[r2SCAN+rVV10] Cr₂S₃ (space group #163): formation energy from the elements = -1.06 eV/atom; vs measured: Cr2S3 (phase not stated): formation enthalpy = -110 kcal/mol, or -0.954 eV/atom (298 K)
[PBE] NaNiF3 (space group Cmcm): formation energy from the elements = -2.13 eV/atom
[r2SCAN+rVV10] MnO(OH) (space group #33): formation energy from the elements = -1.72 eV/atom; vs measured: MnO(OH) (monoclinic, P21/c): formation enthalpy = -577 kJ/mol (298 K)
[r2SCAN] cubic spinel CaFe₂O₄: formation energy from the elements = -2.05 eV/atom; vs measured: CaFe2O4 (Pnma): formation enthalpy = -1530.9 kJ/mol (298 K)
[r2SCAN+rVV10] Bi2OCl2F2 (space group P-1): formation energy from the elements = -1.85 eV/atom
[r2SCAN+D4] (H3O)Cl3·H2O (space group Pc): formation energy from the elements = -0.78 eV/atom
[r2SCAN+U] K5NiSi2O8 (space group Cc): formation energy from the elements = -2.22 eV/atom
[r2SCAN] NbAsO₄ (space group #33): formation energy from the elements = -2.18 eV/atom